First-principles data

With HSEsol, we obtain for NaMgPS<sub>4</sub> (space group No. 82) a magnetic moment per atom of 0.00 Bohr magnetons per atom.